DFT results

When the (0 1 0) surface of CsHg2GaSe4 (cesium mercury gallium selenide) (I222) (12.4 Å thick) is calculated with MS0 (remark: doubtful: it includes the strain energy of another functional's geometry), the surface energy per unit area is 0.11 J/m2.
When a neutral Nb-on-Ga antisite in Ba2GaNbO6 (P4/mmm) (40-atom cell, from the pure elements) is calculated with MACE-MPA-0 (machine-learned potential), the formation energy E_f is -2.90 eV.
We ran PBEsol on Pd substituting for Ir (site 1 of 3) in Ru5Ir3AgCu (P3m1) (16.7% Pd) and found that its cell parameter a is 2.696 Å, its c is 21.91 Å, its average distance from the impurity site to the 12 nearest atoms is 2.711 Å and its per-atom volume change ΔV/V0 is 0.174 %.
When Sc2Pt4SiGe (Amm2) is calculated with HSE06, the bulk modulus B0 is 183 GPa.